Computed values

Crystal, Space group, Case, Theory, Remark, Result
H-terminated Si(110) (one H per top Si atom) with 3.2 HCl per nm² adsorbed, -, "reaction HCl(g) → HCl(surface, split or whole), 1.25 nm² cell", RPBE//r2SCAN+rVV10, "r2SCAN+rVV10 missed its lab check on metals; a rebuilt layer, which a real surface needn't reach", "avg. reaction energy, zero to current coverage -0.21 eV; mean reaction energy between 2.4 nm⁻² and this coverage 0.35 eV"
gaseous PI⁻, -, anion of: phosphorus monoiodide, ωB97M-V//ωB97X-D3(BJ), -, spin multiplicity of the ground state 2
Au3SrGe, P4/nmm, r2SCAN structure, LAK + Boltzmann transport with a constant mean free path, the same calculation in r2SCAN missed its lab check, low-field ordinary Hall constant at 295 K for a field applied along the a direction (positive if hole-like) -3.97 ×10⁻¹⁰ m³/C; weak-field ordinary Hall constant at 295 K for a c-axis field (positive if hole-like) -1.29 ×10⁻¹⁰ m³/C; directional mean of the ordinary Hall coefficient for ω_cτ ≪ 1 at 295 K (R_H < 0 for electrons) -3.08 ×10⁻¹⁰ m³/C
NH2 adsorbed on Rh(111) precovered with 4.0 Cl per nm², -, 1.01 nm² cell, optB88-vdW//rev-vdW-DF2, the same calculation in rev-vdW-DF2 missed its lab check on clean surfaces, ΔE_form (ref. NH3(g) and H2(g)) -0.39 eV; coverage-induced change in adsorption energy from the clean surface (positive if weaker) 0.09 eV
bare Ru(0001), -, "ordered monolayer of the alcohol C4H10O (R-OH → RO* + ½ H2, R = butyl), 5.29 molecules per nm², 1 per cell", BEEF-vdW on rev-vdW-DF2 geometries, not checked against measurements, reaction energy per molecule relative to the uncoated surface and gas-phase molecules (negative = favorable) -0.61 eV; bare-surface work function Φ_0 5.23 eV
"C2H4/c-TaN(100), clean surface, distorted", -, "coverage 0.65 per nm², intact", vdW-DF2, "the same calculation in r2SCAN+rVV10 missed its lab check; the thin slab distorts; the surface is metastable, as it has a lower form", "energy of adsorption, negative when adsorption is favorable -1.08 eV"
N_O in a-InGaZnO4 (cooling rate 3 K/ps), -, "at an O site originally bonded to Ga at 1.82 Å, Zn at 1.91 Å, In at 2.07 Å", DFT-r2SCAN, "a learned potential made the glass; not checked against measurements, and a related check on crystals missed; a single hole may be bound too weakly; one site in one model; in a larger cell the conduction band may take its electrons", (0/−1) acceptor level below the conduction band 0.00 eV; (0/−1) acceptor level above the valence band 1.44 eV
gaseous NiOCl, -, name: chlorooxonickel, r2SCAN-D4//ωB97X-D3(BJ), "the doublet is spin-contaminated, so the true gap may differ much", electronic energy of the doublet relative to the quartet 0.50 eV
β-gallium oxide, -, F interstitial, DFT-r2SCAN, the guest may have taken a host atom's site, QTAIM charge of the F atom with the defect in the +3 charge state -0.78 e; QTAIM charge of the F atom with the defect in the +2 charge state -0.78 e; QTAIM charge of the F atom with the defect in the +1 charge state -0.79 e
gaseous ZrCl3(OAc), -, name: (acetato)trichlorozirconium, ωB97M-V//ωB97X-D3(BJ), -, Cl 3p weight in the hole orbital created by vertical ionization 99 %; hole-orbital RMS radius (vertical ionisation) 2.2 Å
amorphous Si3N4 with NH2 and NH surface densities of 4.3 and 4.3 nm⁻², -, "etch step (*N)Si(OH)3 + H2O(g) → *NH + Si(OH)4(g) (H2O breaking the last Si-N back bond; once the site has reacted with 2 H2O), at the Si that starts bonded to O at 1.62, O at 1.64, O at 1.64 and N at 1.75 Å, whose 1.75 Å bond breaks, 1.16 nm² cell", HSE06-D3(BJ)//r2SCAN+rVV10, "not checked against measurements; its edge-sharing tetrahedra may be unusually reactive; one patch of a glass that a learned potential made; one site of one small amorphous model; the surface is metastable, as it has a lower form", ΔE_rxn with reactants and products at infinite separation 0.15 eV; reaction energy from separated reactants to adsorbed products -1.05 eV; desorption energy E_des of the volatile product 1.20 eV
amorphous HfO2 with 6.7×10¹⁴ OH/cm², -, "tetrakis(dimethylamido)hafnium adsorbed on a full inhibitor layer of methanesulfonic acid (bound by MeSO3H + OH* → CH3SO3* + H2O; 4.2 per nm²), less one molecule per cell,, 1.19 nm² cell", transition-state theory on rev-vdW-DF2//r2SCAN+rVV10, not checked against measurements; one patch of a glass that a learned potential made; the reference layer relaxed to a lower form; with estimated vibrations, log10 of the molecular desorption rate constant in s⁻¹ at 150 °C 11.7
oxygen interstitial defect in amorphous In-Ga-Zn oxide of metal composition In:Ga:Zn = 2:1:1, -, "at a site where it rests at charge 0 as a peroxide ion, with O bonded to Ga at 2.09 Å, In at 2.29 Å, and O bonded to In at 2.18 Å, In at 2.19 Å", DFT-HSE06, "a learned potential made the glass; not checked against measurements, and a related check on crystals missed; the RPA puts such levels lower in energy; one site in one model", (0/−2) transition level below the conduction band 0.79 eV
an isolated pair of neutral Rb and Ag atoms, -, "lowest electronic state found, relative to the separate atoms", scalar-relativistic LDA, not checked against measurements, interaction energy at a separation of 0.3 Å 10380.2 eV; interaction energy at a separation of 0.35 Å 7045.0 eV; interaction energy at a separation of 0.4 Å 4996.8 eV; interaction energy at a separation of 0.45 Å 3513.7 eV; interaction energy at a separation of 0.5 Å 2532.4 eV; interaction energy at a separation of 0.6 Å 1428.8 eV
"(La, Na) co-doped Ruddlesden-Popper Sr2TiO4 (1 La and 1 Na on Sr sites per 4 formula units)", -, "lowest arrangement found, stress-free, space group Cm, the ideal Ruddlesden-Popper cell's axes a ≤ b, single domain at 0 K and fixed strain", DFT (LDA), "the same calculation in r2SCAN+rVV10 missed its lab check; seems to include a switch that may be irreversible; the cell is polar, so this may be a frozen ferroelectric's response", ε_r along a between E = −1 and +1 MV/cm 99.4; electric-field-induced polarisation in the a direction at 1 MV/cm 8.72 μC/cm2; energy stored per unit volume at 1 MV/cm in the a direction 2.37 J/cm³
free-standing (111) slab of nonpolar orthorhombic (Pbcn) Hf0.5Zr0.5O2 with 5 cation layers, -, "indexed on a 4.9 × 5.7 × 5.2 Å cell, Hf and Zr in alternate planes, at +3% biaxial strain, bare", one-shot HSE06 on r2SCAN+rVV10 orbitals and geometries, not checked against measurements, energy of the equally strained parent crystal relative to the unstrained bulk monoclinic (P21/c) phase 144.7 meV per cation
the reaction Ni(iPr-dad)* → Ni* + iPr-dad* on Ni/Si-terminated NiSi(111), -, "iPr-dad: 1,4-diisopropyl-1,4-diazabutadiene", harmonic transition-state theory on RPBE//rev-vdW-DF2, "the barrier may be too low, as DFT didn't follow the whole path; the barrier may be far too high, as the path may not begin at the reactant's lowest pose", log10 of the forward rate constant in s⁻¹ at 200 °C 5.0; log10 of the forward rate constant in s⁻¹ at 300 °C 6.4; log10 of the forward rate constant in s⁻¹ at 400 °C 7.4
anatase TiO2 co-doped with 1 Ga and 1 V on Ti sites per 8 formula units, -, "lowest arrangement found, stress-free, space group P-42m", HSE06 on r2SCAN+rVV10 geometries, not checked against measurements, computed E_g 3.43 eV
"Al,Ce-codoped polar orthorhombic (Pca2_1) ZrO2 with Al on 6.25% and Ce on 3.12% of the cation sites and compensating vacancies on 1.56% of the O sites", -, "stress-free, one quasi-random Zr29Al2CeO63 cell, uniform polarization reversal with the polar and spacer layers swapping roles", DFT-r2SCAN, the same calculation in r2SCAN+rVV10 missed its lab check; real films switch at far lower fields, "E_c,int from the path's maximum slope, forward direction 6.2 MV/cm; intrinsic E_c from the steepest slope of the path (backward) 4.5 MV/cm"
a-InGaZnO (In:Ga:Zn = 1:3:6), -, "Ga atom (bonded to 4 O; 2.49 Å from the defect) at interstitial H (charge +1; as a hydroxyl; nearest metals Zn at 2.4 Å, Ga at 2.5 Å, Zn at 2.6 Å, Zn at 2.8 Å and Zn at 2.9 Å)", LAK on r2SCAN geometries, such values missed their lab check; a learned potential made the glass, C_Q(⁷¹Ga) 15.2 MHz
m-phase ZrO2(010) film between TiN(001) contacts with 5.5 added oxygen atoms per square nanometer, -, model's 5 O atoms bonded to one Ti and one Zr in the monoclinic ZrO2(010) in a stack, PBEsol on r2SCAN geometries, atoms' shifts narrowly missed their lab check; one small model of the interface; the shift's zero is unsure by a few tenths of an eV, "mean O 1s core-electron binding energy (CEBE) shift in the initial-state picture, relative to the mean CEBE 3–5.5 Å from the metal in monoclinic ZrO2(010) -0.18 eV; minimum initial-state O 1s core-level shift relative to the mean line position 3 to 5.5 Å from the metal in monoclinic ZrO2(010) -0.37 eV; O 1s initial-state CLS, maximum (ref. mean line in m-ZrO2(010), 3–5.5 Å from metal) -0.06 eV"
F on O's site in amorphous In-Ga-Zn oxide (In:Ga:Zn = 4:1:1), -, "charge +1, as a fluoride ion, with F bonded to Ga at 2.15 Å, In at 2.18 Å, In at 2.35 Å, In at 2.58 Å", DFT-r2SCAN, a learned potential made the glass, highest harmonic frequency from a partial Hessian of the defect atoms only 356 1/cm; Bader effective charge of that F -0.82 e
gaseous MoBr(CO)2, -, name: bromodicarbonylmolybdenum, PBE0-D3(BJ)//ωB97X-D3(BJ), not checked against measurements; a ground state's spin is unsure, vertical ionization energy 8.44 eV; adiabatic ionization energy 7.84 eV; vertical electron affinity EA_v 2.10 eV; adiabatic EA 2.50 eV
tungsten, Im-3m, "freestanding NW (wire axis ∥ [110], D = 0.6 nm), 8 atoms per repeat", RPBE on rescaled r2SCAN geometries, -, "largest atomic moment, m_max 0.14 μB; lowest site magnetic moment (largest moment taken as positive) 0.01 μB; Σμ_i over all atoms in the 8-atom cell 0.60 μB"
reaction AlO(OH)(g) → AlO(g) + OH(g), -, -, CCSD(T)//ωB97X-D3(BJ), not checked against measurements, BDE at 0 K 4.86 eV
amorphous In-Ga mixed oxide with a molar In-to-Ga ratio of 2:1, -, "Ga atom (bonded to 4 O; 3.25 Å from the defect) at interstitial H (charge -1; as a hydroxyl; nearest metals Ga at 2.4 Å, In at 2.7 Å, In at 2.8 Å, In at 2.8 Å and In at 3.2 Å)", HSE06 on r2SCAN geometries, "such values missed their lab check; a learned potential made the glass; it may ionize in a larger cell; metals trap two of the electrons, and in HSE06 such forms are almost never as stable as charge +1", C_Q(⁷¹Ga) 19.5 MHz
HfN, Fm-3m, cleavage on the (100) plane, DFT-r2SCAN, this method missed its lab check; leaves out plastic flow and lattice trapping, Griffith fracture toughness K_Ic (min. over crack front orientations) 1.28 MPa m^0.5; Griffith K_Ic for the toughest crack-front direction 1.30 MPa m^0.5
gaseous InMe(tBu), -, name: (tert-butyl)(methyl)indium, ωB97M-V//ωB97X-D3(BJ), -, energy of the optimised cation relative to the vertically ionised molecule -0.97 eV; energy change of the anion on relaxation from the neutral geometry -0.31 eV
gaseous CHCCHCHCCH, -, 10 Pa in 100 Pa of N2, unimolecular rate theory on ωB97M-V//PBE0-D3(BJ), this method missed its lab check on main-group rates; faster routes may be missing, log10 of an upper bound on the total one-step unimolecular decomposition rate in s⁻¹ at 100 °C -42.3; log10 of an upper bound on the total one-step unimolecular decomposition rate in s⁻¹ at 200 °C -29.6; log10 of an upper bound on the total one-step unimolecular decomposition rate in s⁻¹ at 300 °C -21.3; log10 of an upper bound on the total one-step unimolecular decomposition rate in s⁻¹ at 400 °C -15.5
O3 adsorbate on hydroxylated rutile SnO2(110) with surface densities of 4.7 nm⁻² terminal OH and 4.7 nm⁻² bridging OH, -, "coverage 0.78 per nm², intact", r2SCAN+rVV10, not checked against measurements; depends on the slab's thickness, "energy of adsorption, negative when adsorption is favorable -0.30 eV"
a-InGaZnO (In:Ga:Zn = 1:1:2), -, "Zn atom (bonded to 4 O; to 5 O without the defect; 3.11 Å from the defect) at an O vacancy holding two H (charge 0; as two H on metals; the missing O was bonded to 2 In and 2 Zn; nearest metals Zn at 1.8 Å, In at 2.2 Å, In at 2.4 Å, Zn at 3.0 Å and Ga at 3.4 Å)", DFT-r2SCAN, not checked against measurements; a learned potential made the glass; with the core hole its sign may differ, initial-state zinc 1s core-electron binding energy minus its mean value in the film without defects 0.20 eV; initial-state zinc 1s core-electron binding energy minus that of the same atom without the defect 0.03 eV
"a-SiCN:H (39 at.% H, Si36N22C28H54)", -, "one NO molecule, at one cell's lowest site, centred 2.8 Å from the nearest atom of the undisturbed glass, closest contact N to H 2.51 Å", rev-vdW-DF2 on r2SCAN+rVV10 geometries, not checked against measurements; the glass is a bond-switching model; the search can miss sites where the gas takes an electron or reacts, "solution energy E_sol (gas-phase reference, negative = bound) -0.34 eV"